Computed values

formula	space group	system	functional	result
VY2AsO8	#119	-	LDA+U	electron band mass 2.11 m₀
Zn3Hg3Se5Te	P3m1	-	DFT (PBEsol)	volume per atom 26.4 A^3/atom
Hg4SeTe3	#156	-	vdW-DF2	volume per atom 39.4 A^3/atom
ZnPtTi	#129	-	DFT (r2SCAN)	density ρ 10.90 g/cm3; mean distance to the closest neighbouring atom 2.612 Å; cell parameter a 3.358 Å; lattice constant c 8.332 Å; average distance from the Zn site to its 14 nearest neighbors 2.942 Å
TiNb2Sn	P42/mmc	-	hybrid DFT (HSE06)	DOS within ~0.2 eV of E_F 0.807 states/eV per atom
Si5C2Ge3	R3m	at 6 GPa	DFT (PBEsol)	DOS within ~0.2 eV of E_F 0.200 states/eV per atom
AlRu3NbTi	#38	-	DFT (PBEsol)	DOS within ~0.2 eV of E_F 0.205 states/eV per atom; shear modulus (VRH average) 120.2 GPa; E_VRH 309.1 GPa; Poisson's ratio (Hill) 0.285; aggregate compressional wave velocity V_P 6.627 km s⁻¹; S-wave velocity of the polycrystalline material 3.631 km s⁻¹
TiSi3C4	#156	-	DFT (PBEsol)	B_0 205 GPa